Simulation summary

α-cristobalite SiO2(101) with 4.9 single silanols per nm², band of the Si-O stretch of OH bonded to Hf and Si (one mode per cell) at the reacting site after the step Hf-O-H* + GaMe3 → Hf-O-GaMe2* + CH4 (earlier: HfCl4 binds at O-H and loses Cl as HCl, then H2O replaces the grafted group's Cl with OH, releasing HCl (three times)), 1.6 nm² cell / DFT-PBEsol (remark: the product may have lower forms) / mean internuclear distance r of the bonds taking part in the stretch: 1.679 Å
layered Ruddlesden-Popper perovskite Ba4Zr3O10, (001) film, 0% biaxial, Cmce, axes from the ideal Ruddlesden-Popper cell, labelled a ≤ b / DFT-PBEsol (remark: not checked against measurements; its symmetry isn't settled) / a-axis length: 4.182 Å / cell length b: 4.182 Å / cell parameter along the c axis: 29.985 Å / cell volume per formula unit: 262.25 Å³ / average M–X–M angle between connected octahedra: 174.2 °